orthorhombic AlPS4 (aluminum thiophosphate) (space group P222, no. 16), free carriers (electrons) by HSE06 + SOC → Seebeck coefficient α for a doping density of 1e+18/cm³ at 300 K -665 μV K⁻¹, Seebeck coefficient α for a doping density of 1e+19/cm³ at 300 K -467 μV K⁻¹, Seebeck coefficient α for a doping density of 1e+20/cm³ at 300 K -273 μV K⁻¹, Seebeck coefficient α for a doping density of 1e+21/cm³ at 300 K -94 μV K⁻¹
orthorhombic AgGaSeS (space group I2_12_12_1, no. 24), free carriers (electrons) by r2SCAN + SOC → Seebeck coefficient α for a doping density of 1e+18/cm³ at 300 K -249 μV K⁻¹, Seebeck coefficient α for a doping density of 1e+19/cm³ at 300 K -92 μV K⁻¹, Seebeck coefficient α for a doping density of 1e+20/cm³ at 300 K -25 μV K⁻¹
monoclinic Ag2SiTe3 (space group Cc, no. 9), free carriers (electrons) by r2SCAN + SOC (remark: The undoped crystal's own electrons and holes change the coefficient by 10 μV/K or more up to 10¹⁹ per cm³ at 900 K, and the second set's often at heavier doping and lower temperature too. Those values hang on the gap, and on giving electrons and holes the same relaxation time. r2SCAN usually makes a gap too narrow. HSE06 gives these bands a gap of 0.94 eV) → Seebeck coefficient α for a doping density of 1e+18/cm³ at 300 K -226 μV K⁻¹, Seebeck coefficient α for a doping density of 1e+19/cm³ at 300 K -87 μV K⁻¹, Seebeck coefficient α for a doping density of 1e+20/cm³ at 300 K -86 μV K⁻¹, Seebeck coefficient α for a doping density of 1e+21/cm³ at 300 K -41 μV K⁻¹
triclinic CdC7H2O6·3H2O (space group P1, no. 1), free carriers (electrons) by r2SCAN + SOC (remark: The electrons are so heavy that they may hop rather than move in bands, which the calculation assumes) → Seebeck coefficient α for a doping density of 1e+18/cm³ at 300 K -714 μV K⁻¹, Seebeck coefficient α for a doping density of 1e+19/cm³ at 300 K -516 μV K⁻¹, Seebeck coefficient α for a doping density of 1e+20/cm³ at 300 K -321 μV K⁻¹, Seebeck coefficient α for a doping density of 1e+21/cm³ at 300 K -142 μV K⁻¹
triclinic C6H5NO7PbS (space group P-1, no. 2), hole carriers by r2SCAN + SOC → Seebeck coefficient α for a doping density of 1e+18/cm³ at 300 K 637 μV K⁻¹, Seebeck coefficient α for a doping density of 1e+19/cm³ at 300 K 439 μV K⁻¹, Seebeck coefficient α for a doping density of 1e+20/cm³ at 300 K 245 μV K⁻¹, Seebeck coefficient α for a doping density of 1e+21/cm³ at 300 K 72 μV K⁻¹
orthorhombic BaLaCuO3 (space group Cmcm, no. 63), free carriers (electrons) by r2SCAN + SOC → Seebeck coefficient α for a doping density of 1e+18/cm³ at 300 K -623 μV K⁻¹, Seebeck coefficient α for a doping density of 1e+19/cm³ at 300 K -425 μV K⁻¹, Seebeck coefficient α for a doping density of 1e+20/cm³ at 300 K -226 μV K⁻¹, Seebeck coefficient α for a doping density of 1e+21/cm³ at 300 K -56 μV K⁻¹
rhombohedral Rb2BaMo2O8 (space group R-3m, no. 166), hole carriers by HSE06 + SOC (remark: The holes are so heavy that they may hop rather than move in bands, which the calculation assumes) → Seebeck coefficient α for a doping density of 1e+18/cm³ at 300 K 731 μV K⁻¹, Seebeck coefficient α for a doping density of 1e+19/cm³ at 300 K 533 μV K⁻¹, Seebeck coefficient α for a doping density of 1e+20/cm³ at 300 K 337 μV K⁻¹, Seebeck coefficient α for a doping density of 1e+21/cm³ at 300 K 165 μV K⁻¹
monoclinic Ti3SnO8 (space group P2, no. 3), free carriers (electrons) by HSE06 + SOC → Seebeck coefficient α for a doping density of 1e+18/cm³ at 300 K -554 μV K⁻¹, Seebeck coefficient α for a doping density of 1e+19/cm³ at 300 K -357 μV K⁻¹, Seebeck coefficient α for a doping density of 1e+20/cm³ at 300 K -171 μV K⁻¹, Seebeck coefficient α for a doping density of 1e+21/cm³ at 300 K -52 μV K⁻¹
monoclinic Sr2TiSnO6 (space group C2/m, no. 12), free carriers (electrons) by r2SCAN + SOC → Seebeck coefficient α for a doping density of 1e+18/cm³ at 300 K -592 μV K⁻¹, Seebeck coefficient α for a doping density of 1e+19/cm³ at 300 K -402 μV K⁻¹, Seebeck coefficient α for a doping density of 1e+20/cm³ at 300 K -257 μV K⁻¹, Seebeck coefficient α for a doping density of 1e+21/cm³ at 300 K -183 μV K⁻¹
α-cadmium diphosphide, free carriers (electrons) by HSE06 + SOC → Seebeck coefficient α for a doping density of 1e+18/cm³ at 300 K -526 μV K⁻¹, Seebeck coefficient α for a doping density of 1e+19/cm³ at 300 K -330 μV K⁻¹, Seebeck coefficient α for a doping density of 1e+20/cm³ at 300 K -152 μV K⁻¹, Seebeck coefficient α for a doping density of 1e+21/cm³ at 300 K -45 μV K⁻¹
Rb2Hg2PdCl8 (space group C2/m), electrons by HSE06 + SOC → Seebeck coefficient α for a doping density of 1e+18/cm³ at 300 K -687 μV K⁻¹, Seebeck coefficient α for a doping density of 1e+19/cm³ at 300 K -488 μV K⁻¹, Seebeck coefficient α for a doping density of 1e+20/cm³ at 300 K -290 μV K⁻¹, Seebeck coefficient α for a doping density of 1e+21/cm³ at 300 K -83 μV K⁻¹
orthorhombic Ba3ThSe7 (space group Imm2, no. 44), hole carriers by r2SCAN + SOC (remark: The undoped crystal's own electrons and holes change the coefficient by 10 μV/K or more up to 10¹⁹ per cm³ at 900 K, and the second set's often at heavier doping and lower temperature too. Those values hang on the gap, and on giving electrons and holes the same relaxation time. r2SCAN usually makes a gap too narrow. HSE06 gives these bands a gap of 1.72 eV) → Seebeck coefficient α for a doping density of 1e+18/cm³ at 300 K 598 μV K⁻¹, Seebeck coefficient α for a doping density of 1e+19/cm³ at 300 K 402 μV K⁻¹, Seebeck coefficient α for a doping density of 1e+20/cm³ at 300 K 226 μV K⁻¹, Seebeck coefficient α for a doping density of 1e+21/cm³ at 300 K 84 μV K⁻¹
InSn2Br5 (space group I4/mcm), electrons by HSE06 + SOC → Seebeck coefficient α for a doping density of 1e+18/cm³ at 300 K -490 μV K⁻¹, Seebeck coefficient α for a doping density of 1e+19/cm³ at 300 K -293 μV K⁻¹, Seebeck coefficient α for a doping density of 1e+20/cm³ at 300 K -106 μV K⁻¹, Seebeck coefficient α for a doping density of 1e+21/cm³ at 300 K -45 μV K⁻¹
triclinic GaAl3O6 (space group P-1, no. 2), hole carriers by r2SCAN + SOC → Seebeck coefficient α for a doping density of 1e+18/cm³ at 300 K 673 μV K⁻¹, Seebeck coefficient α for a doping density of 1e+19/cm³ at 300 K 475 μV K⁻¹, Seebeck coefficient α for a doping density of 1e+20/cm³ at 300 K 279 μV K⁻¹, Seebeck coefficient α for a doping density of 1e+21/cm³ at 300 K 108 μV K⁻¹
trigonal LaMgCuP2 (space group P3m1, no. 156), free carriers (electrons) by r2SCAN + SOC (remark: The undoped crystal's own electrons and holes change the coefficient by 10 μV/K or more up to 10¹⁸ per cm³ at 600 K and up to 10¹⁹ at 900 K, and the second set's often at heavier doping and lower temperature too. Those values hang on the gap, and on giving electrons and holes the same relaxation time. r2SCAN usually makes a gap too narrow. HSE06 gives these bands a gap of 1.03 eV) → Seebeck coefficient α for a doping density of 1e+18/cm³ at 300 K -551 μV K⁻¹, Seebeck coefficient α for a doping density of 1e+19/cm³ at 300 K -354 μV K⁻¹, Seebeck coefficient α for a doping density of 1e+20/cm³ at 300 K -170 μV K⁻¹, Seebeck coefficient α for a doping density of 1e+21/cm³ at 300 K -63 μV K⁻¹
tetragonal K2MgCl4 (space group I4/mmm, no. 139), free carriers (electrons) by HSE06 + SOC → Seebeck coefficient α for a doping density of 1e+18/cm³ at 300 K -379 μV K⁻¹, Seebeck coefficient α for a doping density of 1e+19/cm³ at 300 K -190 μV K⁻¹, Seebeck coefficient α for a doping density of 1e+20/cm³ at 300 K -57 μV K⁻¹
rhombohedral Ba2ZnTeO6 (space group R-3m, no. 166), free carriers (electrons) by HSE06 + SOC → Seebeck coefficient α for a doping density of 1e+18/cm³ at 300 K -375 μV K⁻¹, Seebeck coefficient α for a doping density of 1e+19/cm³ at 300 K -188 μV K⁻¹, Seebeck coefficient α for a doping density of 1e+20/cm³ at 300 K -59 μV K⁻¹
tetragonal Sr5Sn3 (space group I4/mcm, no. 140), free carriers (electrons) by r2SCAN + SOC (remark: The undoped crystal's own electrons and holes change the coefficient by 10 μV/K or more up to 10²⁰ per cm³ at 300 K, up to 10²⁰ at 600 K and up to 10²⁰ at 900 K, and the second set's often at heavier doping and lower temperature too. Those values hang on the overlap, and on giving electrons and holes the same relaxation time. r2SCAN can close a real gap. HSE06 gives these bands no gap) → Seebeck coefficient α for a doping density of 1e+18/cm³ at 300 K -10 μV K⁻¹, Seebeck coefficient α for a doping density of 1e+19/cm³ at 300 K -13 μV K⁻¹, Seebeck coefficient α for a doping density of 1e+20/cm³ at 300 K -40 μV K⁻¹, Seebeck coefficient α for a doping density of 1e+21/cm³ at 300 K -29 μV K⁻¹
monoclinic AgVF6 (space group C2/m, no. 12), free carriers (electrons) by r2SCAN + SOC (remark: The undoped crystal's own electrons and holes change the coefficient by 10 μV/K or more up to 10¹⁸ per cm³ at 600 K and up to 10²⁰ at 900 K, and the second set's often at heavier doping and lower temperature too. Those values, of which some even have their sign reversed, hang on the gap, and on giving electrons and holes the same relaxation time. r2SCAN usually makes a gap too narrow. HSE06 gives these bands a gap of 2.10 eV; The electrons are so heavy that they may hop rather than move in bands, which the calculation assumes) → Seebeck coefficient α for a doping density of 1e+18/cm³ at 300 K -771 μV K⁻¹, Seebeck coefficient α for a doping density of 1e+19/cm³ at 300 K -573 μV K⁻¹, Seebeck coefficient α for a doping density of 1e+20/cm³ at 300 K -376 μV K⁻¹, Seebeck coefficient α for a doping density of 1e+21/cm³ at 300 K -191 μV K⁻¹
rhombohedral Bi2Sn3Te2S4 (space group R-3m, no. 166), free carriers (electrons) by r2SCAN + SOC (remark: The undoped crystal's own electrons and holes change the coefficient by 10 μV/K or more up to 10¹⁹ per cm³ at 300 K, up to 10¹⁹ at 600 K and up to 10²⁰ at 900 K, and the second set's often at heavier doping and lower temperature too. Those values, of which some even have their sign reversed, hang on the gap, and on giving electrons and holes the same relaxation time. r2SCAN usually makes a gap too narrow. HSE06 gives these bands a gap of 0.12 eV) → Seebeck coefficient α for a doping density of 1e+18/cm³ at 300 K 29 μV K⁻¹, Seebeck coefficient α for a doping density of 1e+19/cm³ at 300 K -102 μV K⁻¹, Seebeck coefficient α for a doping density of 1e+20/cm³ at 300 K -37 μV K⁻¹
monoclinic Zn2MoO4(TeO3) (space group P2_1, no. 4), hole carriers by r2SCAN + SOC (remark: The holes are so heavy that they may hop rather than move in bands, which the calculation assumes) → Seebeck coefficient α for a doping density of 1e+18/cm³ at 300 K 761 μV K⁻¹, Seebeck coefficient α for a doping density of 1e+19/cm³ at 300 K 563 μV K⁻¹, Seebeck coefficient α for a doping density of 1e+20/cm³ at 300 K 366 μV K⁻¹, Seebeck coefficient α for a doping density of 1e+21/cm³ at 300 K 180 μV K⁻¹
trigonal MgZn2N2 (space group P-3m1, no. 164), free carriers (electrons) by r2SCAN + SOC (remark: The undoped crystal's own electrons and holes change the coefficient by 10 μV/K or more up to 10¹⁸ per cm³ at 900 K, and the second set's often at heavier doping and lower temperature too. Those values hang on the gap, and on giving electrons and holes the same relaxation time. r2SCAN usually makes a gap too narrow. HSE06 gives these bands a gap of 1.45 eV) → Seebeck coefficient α for a doping density of 1e+18/cm³ at 300 K -216 μV K⁻¹, Seebeck coefficient α for a doping density of 1e+19/cm³ at 300 K -75 μV K⁻¹, Seebeck coefficient α for a doping density of 1e+20/cm³ at 300 K -24 μV K⁻¹
orthorhombic Nb2SbO7F (space group Cmmm, no. 65), hole carriers by r2SCAN + SOC → Seebeck coefficient α for a doping density of 1e+18/cm³ at 300 K 687 μV K⁻¹, Seebeck coefficient α for a doping density of 1e+19/cm³ at 300 K 488 μV K⁻¹, Seebeck coefficient α for a doping density of 1e+20/cm³ at 300 K 292 μV K⁻¹, Seebeck coefficient α for a doping density of 1e+21/cm³ at 300 K 109 μV K⁻¹
Tl3VS4 (space group I-43m), electrons by r2SCAN + SOC → Seebeck coefficient α for a doping density of 1e+18/cm³ at 300 K -717 μV K⁻¹, Seebeck coefficient α for a doping density of 1e+19/cm³ at 300 K -519 μV K⁻¹, Seebeck coefficient α for a doping density of 1e+20/cm³ at 300 K -323 μV K⁻¹, Seebeck coefficient α for a doping density of 1e+21/cm³ at 300 K -144 μV K⁻¹